First-principles data

According to r2SCAN+rVV10, (Al2O3)0.219(HfO2)0.329(Sc2O3)0.151(SiO2)0.301 glass (remark: a learned potential made the glass) has a ρ of 4.827 g cm⁻³, a Young's modulus (Y) of 122.435 GPa, an average cation coordination number of 5.122, a mean nearest-neighbour bond distance of 1.940 Å and an E_form of -3.392 eV per atom.
According to DFT (r2SCAN), amorphous Fe45Co31B24 (remark: a learned potential made the glass) has a ρ of 7.662 g cm⁻³, an average CN of 12.18, a mean nearest-neighbour bond distance of 2.422 Å and an E_form of -0.015 eV per atom.
At the r2SCAN+rVV10 level, (HfO2)0.726(La2O3)0.274 glass (remark: a learned potential made the glass) shows a ρ of 7.98 g cm⁻³.
According to r2SCAN+rVV10, amorphous Ta80Pb20 oxide (remark: a learned potential made the glass) has a ρ of 7.76 g cm⁻³.
According to DFT (r2SCAN), amorphous Fe71B29 (remark: a learned potential made the glass) has a ρ of 7.18 g cm⁻³.
According to r2SCAN+rVV10, (Al2O3)0.701(La2O3)0.168(HfO2)0.131 glass (remark: a learned potential made the glass) has a ρ of 4.47 g cm⁻³.
At the r2SCAN+rVV10 level, Ga21Se79 glass (remark: a learned potential made the glass) shows a ρ of 4.47 g cm⁻³.
At the a learned potential level, Ge32Si16Sb7Te23.4Se21.6 glass shows a ρ of 4.580 g cm⁻³, an atomic density of 33.157 atoms/nm³ and a mean coordination number (MCN) of 3.088.
At the r2SCAN+rVV10 level, Ge34Te34Se32 glass (remark: a learned potential made the glass) shows a ρ of 4.910 g cm⁻³, a Young's modulus (Y) of 21.754 GPa, an average CN of 2.670, a mean nearest-neighbour bond distance of 2.523 Å and an E_form of -0.067 eV per atom.
According to r2SCAN+rVV10, (In2O3)0.716(Ga2O3)0.119(HfO2)0.165 glass (remark: a learned potential made the glass) has a ρ of 6.969 g cm⁻³, a Young's modulus (Y) of 119.097 GPa, an average cation coordination number of 5.637, a mean nearest-neighbour bond distance of 2.130 Å and an E_form of -2.010 eV per atom.
At the r2SCAN+rVV10 level, As30Sb24Te26Se20 glass (remark: a learned potential made the glass) shows a ρ of 5.35 g cm⁻³.
At the r2SCAN+rVV10 level, (TiO2)0.458(ZrO2)0.337(Y2O3)0.127(Lu2O3)0.078 glass (remark: a learned potential made the glass) shows a ρ of 5.49 g cm⁻³.
According to r2SCAN+rVV10, (Al2O3)0.627(SiO2)0.305(Y2O3)0.068 glass (remark: a learned potential made the glass) has a ρ of 3.21 g cm⁻³.
At the r2SCAN+rVV10 level, (SiO2)0.69(CaO)0.31 glass (remark: a learned potential made the glass) shows a ρ of 2.52 g cm⁻³.
According to r2SCAN+rVV10, amorphous Si66Zr19La15 oxynitride with 31% N (remark: a learned potential made the glass) has a ρ of 3.92 g cm⁻³.
At the r2SCAN+rVV10 level, As45Te29Se26 glass (remark: a learned potential made the glass) shows a ρ of 4.972 g cm⁻³, a Young's modulus (Y) of 18.167 GPa, an average CN of 2.490, a mean nearest-neighbour bond distance of 2.547 Å and an E_form of 0.055 eV per atom.